Computed values

appearance of H⁺ from gaseous SiH2(NCO) under electron impact (co-products: SiH(NCO) + 2 e⁻) by ωB97M-V//ωB97X-D3(BJ) (remark: not checked against measurements) → reaction threshold energy from thermochemistry at 0 K 15.85 eV
bare Ru(0001), reaction HfI4 → HfI4* (between the inhibitors) at a full inhibitor layer of ethanol (bound by EtOH → C2H5O* + ½ H2; 5.7 per nm²), less one molecule per cell,, 1.57 nm² cell, gas at 10 Pa by transition-state theory on rev-vdW-DF2//r2SCAN+rVV10 (remark: not checked against measurements; from a constrained structure, not a true saddle; the inhibitors move aside, over an unknown barrier; the top may be a constrained point on the way into the layer; with estimated vibrations) → activation energy for reaction out of the adsorbed state from the Arrhenius equation at 250 °C 0.08 eV, log10 of the first-order rate constant for reaction of the adsorbed species, in s⁻¹, at 250 °C 11.3, lg(k_rev/s⁻¹), T = 250 °C -13.1, log10 of the reaction probability at 250 °C -3.5
bare Si(001) slab with the (2×1) reconstruction, gain peak (mostly the Si-H stretch of SiH3 bonded to Sn) in the infrared difference spectrum (after less before, reacting groups only, field normal to the surface, 20 cm-1 line width) of the step SiH4(g) → SiH3* + H* (at the two atoms of one dimer (bare Si and bare Sn)), cell area 2.4 nm² by r2SCAN+rVV10 (remark: the product may have lower forms) → harm. freq. 2221 cm-1
an extra In atom in fluorosilicate glass (SiOF) with 7% F, charge +2, Fermi level at mid-gap, mean over cells' lowest sites by DD-PBE0 on r2SCAN geometries (remark: not checked against measurements; the glass is a bond-switching model) → solution energy with a gas-phase In atom as reference 0.40 eV
LuPtAl (Pnma), r2SCAN structure, axes b < a < c by hybrid DFT (HSE06) → ballistic conductance per unit area across the (001) plane 0.299 ×10¹⁵ S/m², ballistic conductance per unit area across the (100) plane 0.400 ×10¹⁵ S/m², ballistic conductance per unit area across the (010) plane 0.424 ×10¹⁵ S/m², ballistic conductance per unit area across the (110) plane 0.436 ×10¹⁵ S/m², ballistic conductance per unit area across the (101) plane 0.397 ×10¹⁵ S/m², ballistic conductance per unit area across the (011) plane 0.411 ×10¹⁵ S/m²
pair of neutral F and Ti atoms in vacuum, lowest state found, a positive value means Ti is the positive end of the dipole by scalar-relativistic r2SCAN → dipole moment at R = 1.5 Å 1.39 D
gas-phase dissociative ionization e⁻ + SiMe3(StBu) → SiMe3⁺ + StBu + 2 e⁻ by r2SCAN-D4//ωB97X-D3(BJ) (remark: not checked against measurements) → reaction threshold energy from thermochemistry at 0 K 9.93 eV
Br⁻ production by DEA to gas-phase ZrClBr3 with ZrClBr2 as the neutral fragment by r2SCAN-D4//ωB97X-D3(BJ) (remark: not checked against measurements) → reaction threshold energy from thermochemistry at 0 K 0.96 eV